First-principles data

Calculations on Al2Sc2Y (space group P4/mbm) with r2SCAN yield a colour parameter L* of 73, a CIELAB red-green coordinate a* of 4, a CIELAB yellow-blue coordinate b* of 7 and a C* of 8.

With r2SCAN, we obtain for lanthanum silver oxysulfide (space group P4/nmm) a hull distance of 0.0 meV/atom, an E_coh per atom of 5.37 eV per atom and a density of 6.50 g cm⁻³. As measured, LaAgOS (P4/nmm) has a density of 6.3 g/cm³ (directly measured, not from X-ray cell, measured density).

Calculations on SrPd4In (space group F-43m) with r2SCAN yield a Vzz(Sr) of 0.00 ×10²¹ V/m², a Vzz(Pd) of -7.32 ×10²¹ V/m², an electric field gradient asymmetry η at the palladium nucleus of 0.00, an unsigned quadrupole coupling constant (QCC) of Pd of 117 MHz, a highest zero-field quadrupole resonance frequency of the Pd nuclei of 35.1 MHz and a Vzz(In) of 0.00 ×10²¹ V/m².

Calculations on Fe5V3 (space group Im-3m) with r2SCAN yield a total magnetic moment per atom of 0.8 μB/atom.

Calculations on Cu2TeBr (space group P4mm) with r2SCAN+rVV10 yield a colour parameter L* of 53, a CIELAB red-green coordinate a* of 12, a CIELAB yellow-blue coordinate b* of 10 and a C* of 15.

Calculations on ZnAg2SiTe4 (space group I-42m) with r2SCAN+rVV10 yield a hole effective mass in the ab plane of 0.48 m_e and a c-axis hole effective mass of 0.48 m_e.

Calculations on SnSc4AsSe2 (space group P2/m) with r2SCAN yield an imaginary part of the dielectric constant due to interband transitions at 3 eV of 9.4 and an imaginary part of the dielectric constant due to interband transitions at 5 eV of 7.9.

With r2SCAN shifted to the HSE06 gap+SOC, we obtain for Bi2OS2 (space group Ibam) a calculated offset of the absorption onset above the band gap of 0.29 eV, an optical absorption edge at 10 μm⁻¹ (direct transitions only) of 1.98 eV, a direct optical absorption coefficient α at λ = 589 nm of 16 per μm and an ideal solar conversion efficiency of a 0.5 micron thick PV cell without phonon-assisted absorption of 22.2 %.

Calculations on NaZnScS3O12 (space group R3c) with r2SCAN yield a calculated E_gap of 5.0 eV.

Calculations on LiH2SeI (space group Pmma) with r2SCAN+SOC yield a magnitude of the valence-band spin splitting of 0.00 meV, a linear-in-k valence-band spin-splitting parameter of 0.00 eV Å, a conduction-electron spin splitting of 0.00 meV and a k-linear conduction-band spin-splitting coefficient of 0.00 eV Å.

With r2SCAN, we obtain for Al2VTi (space group P4/mmm) an unscreened intraband plasma energy of 3.49 eV, a lowest bare plasma energy over all polarisations of 3.28 eV, a position of the lowest plasmon resonance of 16.39 eV, a total solar absorptance of an opaque surface of 44 %, a visible light transmission (VLT) through a 10 nm film of 23 % and a spectral extent of optical hyperbolicity of 0.00 eV.

Calculations on WCrCa2O6 (space group P-1) with r2SCAN+U yield an electron band mass of 0.93 m_e.